CaTiO<sub>3</sub> perovskite with 2 Ta on Ti sites and 1 calcium vacancy per 8 f.u., minimum-energy configuration among those sampled, fully optimized, P1 symmetry, a ≤ b ≤ c in pseudocubic notation
functional: DFT-LDA
remark: not checked against measurements; the perovskite cell's tilts and polarity may come from its cation order
mean bond angle at the anions that join octahedra: 153.0 degrees
largest deviation of a cell angle from 90°: 1.3 degrees

perovskite CaTiO3 with 2 Nd for Ca and 2 Al for Ti in 8 formula units, one quasi-random cell, stress-free, space group Pm, pseudocubic axes a ≤ b ≤ c
functional: GGA-PBEsol
remark: not checked against measurements; the perovskite cell's tilts and polarity may come from its cation order
mean bond angle at the anions that join octahedra: 155.9 degrees
largest deviation of a cell angle from 90°: 0.7 degrees

Ruddlesden-Popper form of Ba<sub>5</sub>Zr<sub>4</sub>O<sub>13</sub>, stress-free C2/c crystal, undistorted RP cell directions, a no longer than b
functional: DFT-LDA
remark: not checked against measurements; its symmetry isn't settled
mean bond angle at the anions that join octahedra: 172.2 degrees
largest deviation of a cell angle from 90°: 0.2 degrees

perovskite CaTiO3 with 2 Nd for Ca and 1 Ca vacancy in 8 formula units, lowest arrangement found, stress-free, space group Pmm2, pseudocubic axes a ≤ b ≤ c
functional: r2SCAN+rVV10
remark: not checked against measurements; the perovskite cell's tilts and polarity may come from its cation order
mean bond angle at the anions that join octahedra: 155.3 degrees